DFT results

1. Cl$_{6}$Cs$_{2}$NiSn in Fm$\bar{3}$m: r2SCAN+rVV10 magnetic moment 0.00 μB per atom
2. Al$_{2}$HgO$_{4}$ in Pnnm: r2SCAN meta-GGA formation energy -2.48 eV per atom
3. Rb2AuBi in P63/mmc: r2SCAN+rVV10 density ρ 6.68 g/cm3, energy above the convex hull of competing phases 113 meV atom⁻¹, crystal binding energy relative to isolated atoms 2.38 eV per atom, total DOS at the Fermi energy 0.06 per eV per atom
4. MgO$_{12}$Rb$_{2}$Sb$_{4}$ in P$\bar{3}$1m: r2SCAN+rVV10 density ρ 4.52 g/cm3, energy above the convex hull of competing phases 144 meV atom⁻¹, crystal binding energy relative to isolated atoms 4.33 eV per atom, total DOS at the Fermi energy 0.27 per eV per atom
5. F$_{5}$Li$_{2}$Pd in I4/m: r2SCAN meta-GGA average volume per atom 11.8 Å³/atom
6. Cl$_{8}$Fe$_{2}$O$_{2}$Tl$_{7}$ in I4/mmm: DFT (PBEsol) formation energy -0.99 eV per atom
7. HNiPd in P4/mmm, double counting: fixed, kelvin: 600: PBEsol+DMFT at 600 K with a fixed double counting DMFT magnetic-ion character of the band-edge states (lesser of the two edge values, 0 if there is no gap or a broad band defines it) 0.0 %
8. NOsPTh in P4/nmm, treated as non-magnetic: r2SCAN meta-GGA formation energy -1.34 eV per atom
9. CoMgSi in Pnma: a learned potential, on a structure that the potential relaxed and DFT didn't MLIP-relaxed volume (no DFT relaxation) 13.90 Å³/atom, energy of formation ΔE$_{f}$ from a machine-learned interatomic potential at the geometry optimized with that potential rather than DFT -0.361 eV per atom, MLP-predicted formation energy with respect to competing phases for a structure relaxed by the MLP only, without DFT 11 meV atom⁻¹
10. Cs2Pt in P63/mmc: r2SCAN meta-GGA magnetic moment 0.00 μB per atom
11. C$_{11}$I$_{2}$La$_{8}$N$_{22}$ in C2/m: r2SCAN+rVV10 modulus of elasticity in shear 23 GPa, Young's modulus of elasticity 58 GPa
12. In$_{2}$PtY in Cmcm: r2SCAN meta-GGA density ρ 9.70 g/cm3, energy above the convex hull of competing phases -5 meV atom⁻¹, crystal binding energy relative to isolated atoms 4.54 eV per atom, total DOS at the Fermi energy 0.36 per eV per atom
13. α-tungsten disilicide: DFT (PBE) magnetic moment 0.00 μB per atom
14. RbZnP in P63/mmc: HSE06 hybrid DFT calculated minimum direct band gap 1.41 eV, density ρ 3.79 g/cm3, energy above the convex hull of competing phases -79 meV atom⁻¹
15. LiMoO$_{6}$Ru in R3: r2SCAN meta-GGA average volume per atom 11.0 Å³/atom
16. C$_{3}$CoCu$_{2}$N$_{3}$ in Cmc2$_{1}$: r2SCAN meta-GGA maximum local magnetic moment 1.71 μB, magnetic polarization J 0.00 T, energy of the lowest non-ferromagnetic order relative to the ferromagnetic state -5 meV per magnetic atom
17. F$_{4}$FeLi in P$\bar{4}$2$_{1}$m, transition: Néel: r2SCAN+U fit to orders, mean field Néel temperature in the mean-field approximation from a fit to the energies of magnetic configurations 206 K
18. Ni2Be9B in R3m: r2SCAN meta-GGA magnetic moment 0.00 μB per atom
19. Mo$_{4}$N$_{4}$Ta$_{5}$W$_{3}$ in P4mm: DFT (PBE) calculated E$_{gap}$ 0.00 eV
20. CoH$_{3}$O$_{5}$Ti in P1: r2SCAN+rVV10 formation energy -1.78 eV per atom
21. yttrium sesquitelluride in P$\bar{3}$1m: DFT (PBE) magnetic moment 0.00 μB per atom
22. Mn2TlSbTe in P4/nmm: r2SCAN meta-GGA density ρ 6.36 g/cm3, energy above the convex hull of competing phases 22 meV atom⁻¹, crystal binding energy relative to isolated atoms 3.00 eV per atom, total DOS at the Fermi energy 0.20 per eV per atom
23. LiMgTaO4 in Imma: r2SCAN meta-GGA average volume per atom 11.3 Å³/atom
24. Ca$_{5}$PdSn$_{2}$ in Fmmm: r2SCAN meta-GGA magnetic moment 0.07 μB per atom
25. O$_{12}$Y$_{4}$Zr$_{3}$ in P$\bar{1}$: r2SCAN meta-GGA average volume per atom 13.3 Å³/atom
26. vacancy-ordered double perovskite rubidium hexachloropalladate: HSE06 hybrid DFT calculated E$_{gap}$ 2.28 eV
27. Al$_{5}$Ir$_{3}$ in P6$_{3}$/mcm: r2SCAN meta-GGA formation energy -0.72 eV per atom
28. orthorhombic barium metasilicate: DFT (PBE) calculated minimum direct band gap 4.75 eV
29. CsF$_{5}$Ge in Fmm2: DFT (PBE) formation energy -2.60 eV per atom
30. Pd$_{2}$Pt$_{2}$RhZn$_{5}$ in R$\bar{3}$m, treated as non-magnetic: r2SCAN meta-GGA average volume per atom 13.8 Å³/atom
31. AsF$_{3}$Li$_{6}$ in P$\bar{3}$: r2SCAN meta-GGA magnetic moment 0.00 μB per atom
32. MgScSe$_{2}$ in P$\bar{3}$m1: r2SCAN meta-GGA density ρ 4.58 g/cm3, energy above the convex hull of competing phases 69 meV atom⁻¹, crystal binding energy relative to isolated atoms 4.28 eV per atom, total DOS at the Fermi energy 0.49 per eV per atom